When a surface Hf atom (bonded to 4 O and 4 F; 2.4 Å below the adsorbate-free surface's top heavy atom) beside reacted AlMe3 (split into CH3Al (on F) and C2H6 (with no bond to the surface)) on fluorinated monoclinic HfO₂(1̄11) surface (18.3 F/nm²) (adsorbed at a surface density of 0.76 × 10¹⁴ per cm²) is calculated with r2SCAN ΔSCF on r2SCAN+rVV10 geometries (remark: its lab check passed, but had no case like this; the surface is metastable, as it has a lower form; other products may be lower; less sure, as electrons probably drifted into a level that the hole pulls down; less sure for a transition metal in a compound), the core-level Hf 4f7/2 binding-energy shift (relative to the substrate's own line) is -0.87 eV and the final-state (screening) part of the Hf 4f7/2 shift (relative to the substrate's own line) is -0.72 eV.